Calculated properties

1. CoRh2O4 [Fd-3m]: r²SCAN+U theoretical energy band gap 1.28 eV
2. SrCoF6 [R-3m]: r²SCAN+U formation energy per atom -2.76 eV atom⁻¹
3. Sc3MgCd4 [I4/mmm]: r²SCAN formation energy per atom -0.31 eV atom⁻¹
4. Rb2AsCl5 [P2_1/c], (100)-oriented surface: r²SCAN+rVV10 ionization energy 6.66 eV
5. YScSi2O7 [P2/c]: HSE06 theoretical energy band gap 6.61 eV
6. BaCuN [C2/c], (001) surface: r²SCAN E_surf 0.68 J/m^2
7. Cr6O11 [P-1], (103)-oriented surface: r²SCAN E_surf 1.23 J/m^2
8. WRu5Si4 [R-3m]: r²SCAN (remark: the magnetic order is undecided) maximum on-site magnetic moment 0.34 Bohr magnetons, spontaneous magnetization 0.06 T, magnitude of the spin polarisation P at the Fermi energy 44 %, energy of the lowest non-ferromagnetic order relative to the ferromagnetic state 2 meV per magnetic atom